KRbFe4Se4 (space group P4/nmm, no. 129), 2/2 SL by GGA-PBEsol => magnetic moment per atom 1.15 μ_B/atom
Ga2PdLa (space group Cmcm, no. 63) by r²SCAN => volume 21.3 Å³/atom
PdTeSe (space group P3m1), 1 + 1 superlattice by r2SCAN+D3(BJ) => density of states N(E) averaged over approximately E_F ± 0.4 eV 0.416 states/eV per atom, shear modulus (VRH average) 20.09 GPa, Young's modulus (Voigt–Reuss–Hill average) 54.80 GPa, Poisson's ratio (Voigt–Reuss–Hill average) 0.363, longitudinal wave velocity of the polycrystalline aggregate 3.439 km/s, transverse elastic wave velocity in the polycrystal 1.593 km/s
La2Ir3NiAs2P2 (space group P2), 2 + 2 superlattice by r²SCAN => density of states N(E) averaged over approximately E_F ± 0.4 eV 0.549 states/eV per atom
Sc3AsS2 (space group Immm, no. 71) by GGA-PBEsol => formation enthalpy -1.81 eV/atom
CrB-type YGe by SevenNet-0 (machine-learned potential) => formation enthalpy -0.92 eV/atom
tantalum nitride (space group P63/mmc, no. 194) by HSE => computed band gap 0.00 eV; vs observed: TaN (ε, hexagonal, P-62m): band gap 0 eV (a metal, no gap)
ScLuNAs (space group P2/m, no. 10), 1/1 SL by r²SCAN => density of states N(E) averaged over approximately E_F ± 0.4 eV 0.182 states/eV per atom
Ti2Cu3Ag3 (space group Pmm2), 1 + 1 superlattice by MS0 => computed band gap 0.00 eV
WBO4 (space group I-4, no. 82) by GGA-PBEsol => formation enthalpy -1.96 eV/atom
CdHgC2N4 (space group P-3m1), 3 + 3 superlattice by r²SCAN => volume 13.6 Å³/atom
SrBaSe4Te2 (space group P21, no. 4), 2/2 SL by HSE => volumetric mass density 5.727 g/cm3, mean nearest-neighbor separation 2.769 Å, unit cell dimension a 4.129 Å, lattice constant b 7.475 Å, c 14.96 Å, interaxial angle β in the conventional cell 90.01 °
Sn2In2AuSb (space group P2/m, no. 10), 1/1 SL by DFT-LDA => computed band gap 0.00 eV
Pt2B (space group Pnnm, no. 58) by DFT-LDA => density of states N(E) averaged over approximately E_F ± 0.4 eV 0.321 states/eV per atom
PbPtPdYb (space group P4/mmm, no. 123), 2/2 SL by TASK => density of states N(E) averaged over approximately E_F ± 0.4 eV 0.376 states/eV per atom
TiWTa2 (space group P4/mmm, no. 123) by DFT-LDA (remark: doubtful: it includes the strain energy of another functional's geometry) => formation enthalpy 0.02 eV/atom
LiBaAs (space group Cmcm, no. 63) by PET-MAD-S 1.6 (machine-learned potential) => volume 31.3 Å³/atom
Nb2TaSiGe (space group Pmc21, no. 26), 4/4 SL by GGA-PBEsol => computed band gap 0.00 eV
B4 magnesium sulfide by r²SCAN => elastic stiffness constant C33 87.55 GPa, elastic stiffness constant C44 20.01 GPa, Poisson's ratio (Voigt–Reuss–Hill average) 0.343, longitudinal wave velocity of the polycrystalline aggregate 6.519 km/s, transverse elastic wave velocity in the polycrystal 3.184 km/s, Θ_D (elastic) 376.2 K
Sr2Ag2Bi2Se3S3 (space group P-1), 2 + 2 superlattice by GW (G0W0 from r2SCAN) => computed band gap 1.67 eV
Li2Eu2Te2HF (space group P21/m, no. 11), 2/2 SL by SevenNet-0 (machine-learned potential) => volume 21.2 Å³/atom
Co3NiCa2Sr2 (space group Pm, no. 6), 2/2 SL by GGA-PBEsol => volumetric mass density 4.453 g/cm3, mean nearest-neighbor separation 2.551 Å, unit cell dimension a 7.987 Å, lattice constant b 4.413 Å, c 10.39 Å, interaxial angle β in the conventional cell 90.11 °
Sc3Ru2Co (space group P4/mmm) by r2SCAN-L => density of states N(E) averaged over approximately E_F ± 0.4 eV 0.716 states/eV per atom
PtYGe2 (space group Cmcm, no. 63) by OFR2 (remark: doubtful: it includes the strain energy of another functional's geometry) => formation enthalpy -0.84 eV/atom